compound; space group; method; theoretical excess of the least direct gap over the band gap in TASK [eV]
Mg6Se5S; C2/m, No. 12; TASK; 0.14
La2Sn2O7; Fd-3m; TASK; 0.00
Ba2ZrS4; P42/ncm, No. 138; TASK; 0.00
Be3Si9B36C; R3m, No. 160; TASK; 0.21